Computed values

Q: What does r²SCAN+rVV10 give for Tl2PoSe4 in Pmc21, #26?
A: The magnetic moment per atom is 0.00 μB/atom.

Q: What does r²SCAN give for Tl3AgSe2 in P21/m, #11?
A: The magnetic moment per atom is 0.00 μB/atom.